Compound; Space group; Case; Method; Result
intermetallic ScZrBi; I4/mmm; -; WC; average volume per atom 24 A^3/atom
intermetallic Y2Ir3Zn; R-3m; -; AM05; calculated band-gap energy 0.0 eV
ordered Ge0.125Si0.875; Cm; -1.6% biaxial strain in the (001) plane; GFN1-xTB (tight binding); "energy relative to the unstrained structure 5.447 meV/atom; average in-plane normal stress (+ tensile, − compressive) -2.483 GPa"
AgIF6; Fm-3m; -; r²SCAN; calculated minimum direct band gap 3.084 eV
AlNO4; I-4; -; PBEsol; K_0 51 GPa
intermetallic BaAlAu2Zn; I-4m2; on the lattice of BaMgAu2Zn; r²SCAN; "DOS within ~0.2 eV of E_F 0.466 states/eV per atom; unscreened plasma energy averaged over polarisation directions 5.129 eV; intraband plasma energy for polarisation parallel to the basal plane 5.815 eV; bare c-axis plasma frequency ω_p,c 3.358 eV; product of resistivity and electron mean free path, averaged over directions 15.08 10⁻¹⁶ Ω m²; ρλ perpendicular to the c-axis 12.02 10⁻¹⁶ Ω m²"
SrZrP2O8; P-3m1; -; SevenNet-0 (machine-learned potential); "C44 36.42 GPa; VRH Poisson's ratio 0.275; longitudinal wave speed c_L in a polycrystal 5.722 km/s; polycrystalline shear wave velocity 3.187 km/s; Debye temperature (elastic) 431.8 K"
sodium gold copper telluride Na2AuCuTe2; P-6m2; -; r²SCAN; "density 6.132 g/cm^3; average nearest-neighbor distance ⟨d_NN⟩ 2.872 Å; lattice parameter a 4.551 Å; cell length c 8.480 Å; avg. NN distance at the Na site (12 neighbors) 3.376 Å"
GePbCSn; P-4m2; -; MACE-MPA-0 (machine-learned potential); lowest zone-center optical phonon frequency (negative if imaginary) 36.75 cm-1
ordered Cs0.5Rb0.5LiZnO2; C222; +1% uniaxial strain along [001]; r²SCAN; static dielectric constant 13
As2OS2; Cmc2_1; -; MACE-MPA-0+D3(BJ) (machine-learned potential); lowest zone-center optical phonon frequency (negative if imaginary) -28.45 cm-1
intermetallic TaW3Mo2; Cmm2; -; HSE06; E_form 0.0 eV per atom
InGa4N2As3; R3m; at 3 GPa; optB88-vdW; calculated band-gap energy 0.0 eV
intermetallic Ni6In5Sn; R32; +2.25% shear strain between [0001] and [1-100]; r²SCAN; "DOS within ~0.4 eV of E_F 0.505 states/eV per atom; energy relative to the unstrained structure 1.305 meV/atom; σ_shear 1.069 GPa"
intermetallic Zr3Ti2Cu; P4/mmm; -; r²SCAN; "DOS within ~0.4 eV of E_F 1.109 states/eV per atom; maximum phonon frequency at Γ (simulation cell) 227.6 cm-1"
BaPt3; R-3m; -4.5% uniaxial strain along [11-20]; r²SCAN; "cell length c 16.32 Å; density 12.53 g/cm^3; average nearest-neighbor distance ⟨d_NN⟩ 2.701 Å; min. Pt–1NN distance 2.591 Å; longest Pt–neighbour distance in the first coordination sphere 3.032 Å; mean transverse normal strain 0.925 %"